DFT results

## wurtzite AlN, Y–O defect pair (YAl–ON), charge 0, spin 1/2, about C1 symmetry, nucleus: Al with 4 N at 1.87 to 1.90 Å, 3.09 Å from the atom with the most spin
PBEsol on HSE06 geometries results
remark: this charge is never the stable one
aluminum-27 nuclear quadrupole coupling eQV_zz/h: 1.82 MHz
Voronoi spin population of the atom: 0.012 electrons